a shorted capacitor of polar (Pca21) Hf0.5Zr0.5O2 (111) between Rh(111) electrodes, 6 cation planes thick, ordered alloy, fcc Rh strained to fit the film, abrupt single-domain model, polarization counted from cubic fluorite, with 1/2 N added for each outermost cation at its top interface, polarized away from the top interface | r²SCAN+rVV10 (remark: not checked against measurements) | out-of-plane polarization change ΔP$_{z}$ from cubic fluorite to the film-center structure at zero field 26.4 μC cm⁻² | electric flux density at the center of the film 24.9 μC cm⁻² | through-thickness strain in the middle of the film relative to bulk strained to the same in-plane lattice 0.1 % | mean bulk cation–anion polar displacement along the out-of-plane direction 0.17 angstrom